{"compound": "BiKF6", "space_group": "P42/mcm", "system": "Si replacing Bi (Si_{Bi}), substitution level 1/4", "method": "DFT-PBEsol", "total spin magnetic moment of the cell [Bohr magnetons]": 1, "highest spin magnetic moment among all atomic sites [Bohr magnetons]": 0.167}
{"compound": "NiCoGeSi", "system": "(001)-oriented film, ~9 Å thick, indexed on the ordered crystal's axes, outermost Co replaced by Pt", "method": "DFT (LDA)", "electronic DOS in a window of about ±0.2 eV centered on the Fermi energy [states/eV per atom]": 0.461}
{"compound": "3C-AlN", "method": "revPBE", "theoretical band-gap energy [eV]": 3.3, "measured": "band gap = 5.4 eV (zincblende, 298 K)"}
{"compound": "In4P2AsSb", "space_group": "P-4m2", "system": "neutral In vacancy (next to 2 P and 2 Sb), under -0.75% of biaxial strain in the (001) plane, 32-atom cell", "method": "DFT-PBEsol", "average outward displacement of the defect's nearest neighbors [Å]": -0.460, "maximum change in position of a host atom [Å]": 0.630}
{"compound": "Nb2CN", "space_group": "R-3m", "system": "neutral interstitial B (B_{i}), supercell of 28 atoms", "method": "DFT-PBEsol", "electronic DOS in a window of about ±0.4 eV centered on the Fermi energy [states/eV per atom]": 0.370}
{"compound": "ordered Hf0.75Zr0.25(11-20)", "space_group": "P-6m2", "system": "film 4.8 angstroms in thickness", "method": "DFT-PBE", "⟨dNN⟩ [Å]": 2.982, "slab thickness d between the centres of the outermost atoms [Å]": 3.033, "separation of the closest pair of atoms [Å]": 2.952}
{"compound": "Hf5ZrN6", "space_group": "P2/m", "system": "neutral N vacancy (site 4 of 4), 24-atom cell, from the pure elements", "method": "DFT (LDA)", "remark": "doubtful: it includes the strain energy of another functional's geometry", "defect formation energy [eV]": 4.4}
{"compound": "β-TaNO(001)", "system": "film 7.7 angstroms in thickness", "method": "DFT-PBE", "surface energy γ [J/m2]": 1.5}
{"compound": "Al4GaAs4Sb(11-20)", "space_group": "R3m", "system": "film 4.1 angstroms in thickness", "method": "DFT-PBE", "remark": "doubtful: it includes the strain energy of another functional's geometry", "surface energy γ [J/m2]": 0.5}
{"compound": "ordered MgS0.5Se0.5(11-20)", "space_group": "R3m", "system": "film 18.2 angstroms in thickness", "method": "HSE06@PBE", "theoretical band-gap energy [eV]": 3.9}
{"compound": "Ti5ZrN6(010)", "space_group": "C2/m", "system": "film 4.6 angstroms in thickness", "method": "DFT (LDA)", "WF [eV]": 3.8}
{"compound": "AlB2-type MoB2(11-20)", "system": "film 4.5 angstroms in thickness", "method": "DFT-r2SCAN", "surface energy γ [J/m2]": 2.3}
{"compound": "ordered CrCl1.5Br1.5", "space_group": "R3", "method": "rev-vdW-DF2", "remark": "doubtful", "effective mass of electrons [m₀]": 2.32}
{"compound": "Ti3NbC4", "space_group": "R-3m", "system": "N replacing C (N_{C}) (next to 6 Ti), substitution level 1/16", "method": "DFT-PBE", "substitution energy [eV]": -1.8}
{"compound": "ordered InTe0.5Se0.5", "system": "nanosheet", "method": "DFT-PBEsol", "formation energy per atom [eV/atom]": -0.4}
{"compound": "gamma-CuI", "system": "neutral Cu vacancy defect (v_{Cu}), supercell of 32 atoms", "method": "DFT-PBE", "average outward displacement of the defect's nearest neighbors [Å]": -0.019, "maximum change in position of a host atom [Å]": 0.053}
{"compound": "Cs2O(11-20)", "space_group": "R-3m", "system": "film 8.5 angstroms in thickness", "method": "DFT-PBE", "conduction band minimum below the vacuum level [eV]": 1.4, "measured": "Cs2O (R-3m): electron affinity = 0.6 eV"}
{"compound": "Al4Ga2InScP8", "space_group": "Pm", "method": "PET-OMat-S+D3(BJ) (machine-learned potential)", "volume per atom [Å³/atom]": 21}
{"compound": "ScTiN2", "space_group": "P4/mmm", "system": "Al substituting for Sc, 1 in 8", "method": "DFT-r2SCAN", "electronic DOS in a window of about ±0.4 eV centered on the Fermi energy [states/eV per atom]": 0.279}
{"compound": "Nb2TaN3", "space_group": "P-6m2", "system": "neutral N interstitial (N_{i}), 24-atom cell, chemical potentials of the pure elements", "method": "PET-OMAD-S (machine-learned potential)", "defect formation energy [eV]": 3.9}
{"compound": "B1 CsCl(110)", "system": "film 12.2 angstroms in thickness", "method": "DFT-HSE06", "conduction band minimum below the vacuum level [eV]": 1.1}
{"compound": "Al2InScN4(11-20)", "space_group": "P3m1", "system": "film 6.6 angstroms in thickness", "method": "PET-MAD-S 1.6 (machine-learned potential)", "surface energy γ [J/m2]": 1.6}
{"compound": "Mg2CdZnO4", "space_group": "P3m1", "system": "(11-20) surface, 4.9 Å film", "method": "DFT (LDA)", "IP [eV]": 5.9}
{"compound": "cubic La2O3", "system": "neutral La vacancy defect (v_{La}) (site 2 of 2), lanthanum-rich, 40 atoms/cell", "method": "DFT-PBEsol", "defect formation energy [eV]": 12.9}